Simulation summary

Compound & Case & Method & Remark & ¹⁷O quadrupole coupling C_Q (eQV_zz/h) [MHz] \\
\hline
amorphous InGaZnO$_4$ cooled from the melt at 270 K/ps & O atom (bonded to 1 In, 1 Ga and 1 Zn at 1.84 to 2.08 Å), defect-free, melt-quenched sample 6 & HSE06 on r2SCAN geometries & such values missed their lab check; a learned potential made the glass & 4.49 \\